DFT results

Task: estimate the HSE06 on r2SCAN+rVV10 geometries result for the antipolar Pbca phase of ZrO₂ (clamped to the polar phase's (101) plane at -2% biaxial strain, in its own lowest orientation) (remark: not checked against measurements).
Answer: energy relative to the polar Pca21 film -16.5 meV per formula unit

Task: estimate the transition-state theory on r2SCAN+rVV10 result for the reaction O-AlMe(OiPr)* + N2O → O-Al(OMe)(OiPr)* + N2 (oxidant's insertion; following O-H* + AlMe2(OiPr) → O-AlMe(OiPr)* + CH4; the grafted Al is bonded to one O and one OH of the surface) on (0001) surface of α-Al₂O₃, hydroxylated with 15.3 bridging OH per nm² (1.37 nm² cell) (remark: not checked against measurements).
Answer: log10 of the rate of crossing the barrier in s⁻¹ (from the gas at 1 Torr, per free site, 100 °C) -11.6, log10 of the rate of crossing the barrier in s⁻¹ (from the gas at 1 Torr, per free site, 200 °C) -8.7, log10 of the rate of crossing the barrier in s⁻¹ (from the gas at 1 Torr, per free site, 300 °C) -6.7, log10 of the rate of crossing the barrier in s⁻¹ (from the gas at 1 Torr, per free site, 400 °C) -5.3, log10 of the rate constant of crossing the barrier in s⁻¹ (from the adsorbed state, 100 °C) -7.0 and log10 of the rate constant of crossing the barrier in s⁻¹ (from the adsorbed state, 200 °C) -3.1

Q: What does r²SCAN give for Ta_Al at the (211) twin boundary in θ-CuAl₂ (one solute atom per 0.74 nm²) (remark: not checked against measurements)?
A: The segregation energy from a substitutional site in bulk CuAl2 (negative if bound) (most stable site) is -0.65 eV.

Q: What does TASK on r2SCAN+rVV10 geometries give for HfS₂ (P-3m1) with 2.08% of the S sites occupied by N (6.2×10²⁰ cm⁻³) (bulk layered crystal, periodic array of neutral dopants, at the undoped r2SCAN+rVV10 lattice, no spin-orbit coupling) (remark: the same calculation in HSE06 missed its lab check)?
A: The calculated change in the band gap on doping (between the host-like band edges) is 0.093 eV.

Task: estimate the GGA-PBEsol result for the band of the O-H stretch of weakly hydrogen-bonded OH bonded to Si (the lower in wavenumber of 2 such; one mode per cell) at the reacting site after the step O-SiMe3* + AlMe3 → O-AlMe2* + SiMe4 (earlier: SiMe3(NMe2) binds at O-H and loses NMe2 as HNMe2) on α-cristobalite SiO₂(101) slab bearing 4.9 single silanols (≡Si-OH) per square nanometer of surface (1.6 nm² cell) (remark: the product may have lower forms).
Answer: mean length of the stretching bonds 0.980 Å

Task: estimate the rev-vdW-DF2 result for an ordered monolayer of the alcohol C10H5F17O (R-OH → RO* + ½ H2, R = 1H,1H,2H,2H-perfluorodecyl) on unmodified ruthenium (0001) (2.27 molecules per nm², 1 per cell).
Answer: number of gauche bonds in the tails 0 per cell, mean number of bonds to the surface 3 per molecule and mean bond length from the molecule's O to the surface's Ru 2.17 Å

Q: What does r²SCAN give for S on O's site next to interstitial H in monoclinic HfO2 (P21/c) (charge +3, on the O site with 3 Hf at 2.04 to 2.14 Å)?
A: The Bader charge of O (one atom 3.0 Å from the defect's centre) is -1.34 e, the Bader charge of Hf (one atom 3.3 Å from the defect's centre) is 2.66 e, the Bader charge of O (one atom 3.4 Å from the defect's centre) is -1.36 e, the Bader charge of O (one atom 3.5 Å from the defect's centre) is -1.33 e, the Bader charge of Hf (one atom 3.5 Å from the defect's centre, the lower in value of 2 sorts there) is 2.56 e and the Bader charge of Hf (one atom 3.5 Å from the defect's centre, the higher in value of 2 sorts there) is 2.65 e.

Q: What does HSE06 on r2SCAN geometries give for an O atom (bonded to 2 In and 2 Ga; to 1 In and 3 Ga without the defect; 3.01 Å from the defect) at interstitial H (charge -1; as a hydroxyl; nearest metals Ga at 2.5 Å, In at 2.6 Å, In at 2.6 Å, Ga at 2.6 Å and In at 3.1 Å) in amorphous In-Ga-Zn oxide (In:Ga:Zn = 3:1:1) (remark: such values missed their lab check; a learned potential made the glass; metals trap two of the electrons, and in HSE06 such forms are almost never as stable as charge +1)?
A: The quadrupole coupling C_Q of ¹⁷O is 1.78 MHz.

Task: estimate the r2SCAN+rVV10 result for PCl3 adsorbed on bare cubic TaN(100), distorted (coverage 0.65 per nm², reacted: split into P (on N and Ta) and 3 × Cl (on Ta), 3 P-Cl bonds opened) (remark: the thin slab distorts; the surface is metastable, as it has a lower form).
Answer: shortest bond from adsorbate P to surface Ta 2.48 Å, shortest bond from adsorbate Cl to surface Ta 2.35 Å and shortest bond from adsorbate P to surface N 1.73 Å

Q: What does RPBE//rev-vdW-DF2 give for Si₂H₆ adsorbed on the CH₃O-precovered Si-terminated NbSi₂(101̄2) surface (7.8 CH₃O/nm²) (1.53 nm² cell) (remark: the same calculation in rev-vdW-DF2 missed its lab check on clean surfaces; the surface itself rearranges; an adsorbed state may be short-lived; it may split as it lands)?
A: The adsorption energy (negative if bound) is 0.14 eV.

Task: estimate the r2SCAN ΔSCF result for the Hf_Si-Mg_Si complex in β-Si₃N₄ (No. 176) (charge 0, atom: N with 1 Si at 1.65 Å, 1 Hf at 1.87 Å and 1 Mg at 1.92 Å, 1.9 Å from the defect) (remark: such values missed their lab check).
Answer: core-level N 1s binding-energy shift (relative to the same site in the perfect crystal) -2.08 eV, core-level N 1s binding-energy shift (relative to the mean over N's sites in the perfect crystal) -1.98 eV, initial-state part of the N 1s shift (relative to the same site in the perfect crystal) -1.69 eV and final-state (screening) part of the N 1s shift (relative to the same site in the perfect crystal) -0.39 eV

Q: What does r2SCAN+rVV10 give for the etch step *Ti + *NH2 + HCl(g) → *Ti-Cl + NH3(g) (HCl turning NH2 into NH3; once the site has reacted with 2 HCl) on bare TiN(100) (1.16 nm² cell) (remark: not checked against measurements; other bonds change too)?
A: The reaction energy (from the separated reactants to the separated products, at the best site found) is -1.37 eV.

Q: What does DD-r2SCAN + one-dimensional multiphonon theory with HSE06 coupling give for the point defect Os_Ga in beta-Ga₂O₃ (No. 12) (on the Ga site with 6 O neighbours at a mean 2.00 Å, net spin 3 μB at charge +2 and 2 μB at charge +1) (remark: from an extrapolated curve; other routes probably dominate; depends on where the coupling is taken; such values missed their lab check badly, and real capture can be far faster)?
A: The direct multiphonon capture cross-section at 300 K (electron capture at charge +2) is 3e-23 cm².

Q: What does DD-PBE0 on HSE06 geometries give for the point defect Zn_Si in β-SiC (3C polytype, charge 0, spin 1, about C3v symmetry, nucleus: C with 3 Si at 1.85 to 1.87 Å and 1 Zn at 2.09 Å, with the most spin, mean of 3 alike)?
A: The isotropic ¹³C hyperfine coupling a is 17.7 MHz, the axial ¹³C hyperfine coupling b (A∥ = a + 2b) is 17.1 MHz and the net spin on the atom (in its Voronoi cell) is 0.374 electrons.

Q: What does HSE give for V_O+H near the interface of the Al-doped HfO₂/SiO₂ stack on Si(001) (0.5 Å into the amorphous SiO2 from interface 2, the first interface of SiO2 with HfO2) (remark: one site in one model; the passivant doesn't stay bonded at the defect; includes a wider rearrangement of the stack; this method missed its lab check)?
A: The transition level above valence band of Si (+1/-1) is 0.67 eV.

Task: estimate the DFT-LDA result for polar orthorhombic (Pca21) Hf0.5Zr0.5O2 with Al on 9.38% of the cation sites and V on 9.38% of the cation sites (stress-free, one quasi-random Hf13Zr13Al3V3O64 cell, single domain, axis 1 the long one and 3 along the polarization as counted from fluorite) (remark: not checked against measurements; functionals disagree widely).
Answer: piezoelectric constant d33 -3.4 pm/V and piezoelectric constant d33,f of a clamped film (along c) -5.38 pm/V